| Crystal | System | Method | Remark | Lattice kinetic energy of the slab at time 186.4 fs [eV] | Lattice kinetic energy of the slab at time 510.2 fs [eV] |
|---|---|---|---|---|---|
| rearranged a-Si3N4 + F + NH system | one impact of a neutral 35 eV Ar atom, polar angle 0°, aim 0.1 Å from highest Si, trajectory clearing F at 0.6 Å above the top by 0.69 Å and Si at 0.8 Å below the top by 0.10 Å, T_slab = 0 K, depth origin at the host's highest atom, positive downward | r²SCAN molecular dynamics | the total energy wasn't well conserved; one trajectory, not a mean; a learned potential made the glass | 8.89 | 6.65 |